Calculated properties

## hydrogen at the Σ13 (431)[-111] symmetric tilt boundary of body-centered cubic Mo, substituting for Mo 0.9 Å from the boundary plane, one solute atom per 1.01 nm²
r2SCAN results
remark: this method missed its lab check; the solute relaxes over 1 Å off that site
E_seg vs. interstitial solute in bulk Mo (E_seg < 0: segregation favored): 0.92 eV